First-principles data

DFT (r2SCAN) gives KBiCl2F6 (P63/mmc) a density of 3.52 g/cm³, an energy above competing phases of 25 meV/atom and a cohesive energy of 3.01 eV/atom.

DFT-PBE predicts that FeNiGe (Pnma, orthorhombic) has a density of 8.42 g/cm³, an energy above competing phases of 67 meV/atom, a cohesive energy of 4.61 eV/atom and a states at Fermi level of 0.78 per eV per atom.

DFT (r2SCAN) predicts that SrAs2O6 (P6_3/mcm, hexagonal) has a density of 4.94 g/cm³, an energy above competing phases of -94 meV/atom and a cohesive energy of 4.67 eV/atom.

DFT (r2SCAN) gives Rb2TlInH4 (C2/m, monoclinic) a density of 4.27 g/cm³, an energy above competing phases of 23 meV/atom and a cohesive energy of 2.08 eV/atom.

DFT (r2SCAN) gives Ag3SbS4 (P-43m, cubic) a density of 4.91 g/cm³, an energy above competing phases of 33 meV/atom and a cohesive energy of 3.03 eV/atom.

In experiments on CrF4 (amorphous), the density is 2.89 g/cm³. r²SCAN+U predicts that chromium(IV) fluoride (Cc, monoclinic) has a density of 2.33 g/cm³ and an energy above competing phases of 44 meV/atom.

r²SCAN+rVV10 predicts that CCl2F2 (Fdd2) has a density of 2.14 g/cm³, an energy above competing phases of 29 meV/atom and a cohesive energy of 3.57 eV/atom.

DFT-PBE predicts that Fe2NiAl (P4_2/mmc, tetragonal) has a density of 6.96 g/cm³, an energy above competing phases of 46 meV/atom, a cohesive energy of 4.78 eV/atom and a states at Fermi level of 0.73 per eV per atom.

Experimentally, TiFeH2 (phase not stated) has a density of 5.47 g/cm³. DFT-PBE gives TiFeH2 (Cmmm) a density of 5.79 g/cm³, an energy above competing phases of 85 meV/atom, a cohesive energy of 3.97 eV/atom and a states at Fermi level of 0.56 per eV per atom.

DFT (r2SCAN) predicts that Ag2ICl (R32) has a density of 4.06 g/cm³, an energy above competing phases of 90 meV/atom and a cohesive energy of 2.46 eV/atom.

DFT (r2SCAN) gives Y2Ni3Rh (R-3m, rhombohedral) a density of 8.05 g/cm³, an energy above competing phases of 36 meV/atom, a cohesive energy of 5.09 eV/atom and a states at Fermi level of 0.98 per eV per atom.

optB86b-vdW predicts that bismuth oxysulphide (P4/nmm, tetragonal) has a density of 8.44 g/cm³ and an energy above competing phases of 91 meV/atom.

r²SCAN+rVV10 gives Cu3AlS4 (Pmn2_1, orthorhombic) a density of 4.06 g/cm³, an energy above competing phases of 20 meV/atom, a cohesive energy of 4.17 eV/atom and a states at Fermi level of 0.71 per eV per atom.

DFT-PBE gives MnO3Cl (Cmc2_1, orthorhombic) a density of 1.94 g/cm³, an energy above competing phases of 14 meV/atom and a cohesive energy of 3.93 eV/atom.

DFT (r2SCAN) gives NaBaFe4As4 (Cmmm) a density of 5.50 g/cm³, an energy above competing phases of -13 meV/atom, a cohesive energy of 3.82 eV/atom and a states at Fermi level of 0.44 per eV per atom.

Measurements on PbSiO3 (alamosite, P2/c) find a density of 6.5 g/cm³. DFT (r2SCAN) predicts that lead(II) metasilicate (P2_1/c, monoclinic) has a density of 6.08 g/cm³, an energy above competing phases of 27 meV/atom and a cohesive energy of 5.54 eV/atom.

r²SCAN+rVV10 gives Ge2Sb2TeI5 (P3m1, trigonal) a density of 5.36 g/cm³, an energy above competing phases of 17 meV/atom and a cohesive energy of 2.60 eV/atom.

DFT (r2SCAN) predicts that Sr3SnSe4 (Pmn2_1, orthorhombic) has a density of 4.71 g/cm³ and a cohesive energy of 4.24 eV/atom.

DFT (r2SCAN) predicts that V6NiSn (Pm-3, cubic) has a density of 7.24 g/cm³, an energy above competing phases of 97 meV/atom, a cohesive energy of 4.55 eV/atom and a states at Fermi level of 0.86 per eV per atom.

r²SCAN+rVV10 gives BaCrSb (P4/nmm) a density of 5.73 g/cm³, a cohesive energy of 3.63 eV/atom and a states at Fermi level of 0.037 per eV per atom.

DFT (r2SCAN) predicts that PaTaN3 (Cmcm, orthorhombic) has a density of 12.40 g/cm³, a cohesive energy of 7.38 eV/atom and a states at Fermi level of 0.179 per eV per atom.

DFT-PBE predicts that Mn3Fe3Si2 (I2_13, cubic) has a density of 7.02 g/cm³, an energy above competing phases of 96 meV/atom, a cohesive energy of 4.69 eV/atom and a states at Fermi level of 0.59 per eV per atom.

r²SCAN+rVV10 predicts that Li2CuGaP2 (I-42d, tetragonal) has a density of 3.93 g/cm³, an energy above competing phases of 36 meV/atom and a cohesive energy of 3.47 eV/atom.

DFT (r2SCAN) predicts that Na2VP2 (P-4m2, tetragonal) has a density of 2.57 g/cm³, an energy above competing phases of 228 meV/atom, a cohesive energy of 3.15 eV/atom and a states at Fermi level of 0.24 per eV per atom.